First-principles data

formula & space group & system & functional & remark & lattice thermal conductivity at 200 K [W/(m K)] & lattice thermal conductivity at 400 K [W/(m K)] & lattice thermal conductivity at 600 K [W/(m K)] \\
\hline
diamond-cubic germanium & Fd$\bar{3}$m & substitutional iridium atom, -1 charge state, 1 × 10²⁰ defects per cm³, excluding phonon scattering by free carriers & HSE06 (partly with r2SCAN force constants) + T-matrix and Boltzmann transport & the same calculation in r2SCAN missed its lab check on dopants that give free carriers; rough, as its electronic state depends on the k-points; rough, as an atom is too loosely held to be harmonic; the force constants are rough & 21.0 & 15.5 & 12.3 \\
zinc-blende GaAs & F-43m & interstitial Ta, charge +2, 3 unpaired electrons, no free-carrier scattering, 1e20 defects/cm³ & HSE06 (partly with r2SCAN force constants) + T-matrix and Boltzmann transport & the same calculation in r2SCAN missed its lab check on dopants that give free carriers; the defect's scattering is probably a little low; leaves out scattering by the defect's spin or reorientation & 30.1 & 18.3 & 13.4 \\
4H-carborundum & - & sodium incorporated on the carbon sublattice, 4H, Na on the C(h) site, off-center (interstitial–vacancy-like), q = +2, 1 unpaired electron, 1×10²⁰ cm⁻³, no free-carrier scattering, direction-averaged & r2SCAN + T-matrix and Boltzmann transport & this method missed its lab check on dopants that give free carriers; the defect's scattering is probably a little low; leaves out scattering by the defect's spin or reorientation; may not be converged in the phonon mesh & 225 & 113 & 81.4 \\
zincite (zinc(II) oxide) & - & lead incorporated on the zinc sublattice, neutral defects, 1 × 10²⁰ cm⁻³, directionally averaged & HSE06 (partly with r2SCAN force constants) + T-matrix and Boltzmann transport & the same calculation in r2SCAN missed its lab check & 36.9 & 21.1 & 14.5 \\
zinc-blende ZnSe & F$\bar{4}$3m & carbon incorporated on the selenium sublattice, -2 charge state, 1 × 10²⁰ defects per cm³, excluding phonon scattering by free carriers & HSE06 (partly with r2SCAN force constants) + T-matrix and Boltzmann transport & the same calculation in r2SCAN missed its lab check on dopants that give free carriers; the defect's scattering is probably a little low & 19.3 & 10.0 & 6.54 \\
cubic indium(III) phosphide & F$\bar{4}$3m & carbon incorporated on the indium sublattice, charge state -1, off-center C, free-carrier scattering neglected, defect concentration 1×10²⁰ cm⁻³ & HSE06 (partly with r2SCAN force constants) + T-matrix and Boltzmann transport & the same calculation in r2SCAN missed its lab check on dopants that give free carriers; the defect's scattering is probably a little low; rough, as its electronic state depends on the k-points & 29.0 & 17.2 & 12.6 \\
IGZO & R3m & cerium incorporated on the zinc sublattice, orientationally averaged, ordered configuration, 1×10²⁰ cm⁻³ defects in the +2 charge state, without scattering by free carriers & r2SCAN + T-matrix and Boltzmann transport & this method missed its lab check on dopants that give free carriers; the defect's scattering is probably a little low; the real, disordered material conducts heat much less well & 20.3 & 10.8 & 7.51 \\